DFT results

When SnSiO4 in I-4 (+4.5% (001) biaxial strain, out-of-plane dimension fixed) is calculated with HSE06+BSE, the exciton binding energy (lowest direct state) is 1.578 eV, the energy of the lowest optically active exciton is 3.958 eV and the refractive index n at 589 nm with electron-hole interaction is 1.666.

When Ca2Al2Se5 in Ima2 is calculated with HSE06, the electron band mass is 0.39 mₑ.

When Ga2AlBSb4 in P3m1 is calculated with PET-OMat-S (machine-learned potential), the elastic stiffness c44 is 26.53 GPa, the isotropic Poisson ratio (VRH) is 0.257, the estimated Vickers hardness (empirical correlation) is 4.538 GPa, the vL (polycrystal) is 4.249 km/s, the transverse acoustic velocity vT in polycrystalline form is 2.430 km/s and the θD from the mean sound velocity is 267.6 K.

When AcHgO6I in P312 is calculated with r2SCAN+D3(BJ), the volume per atom is 15.6 Å^3/atom.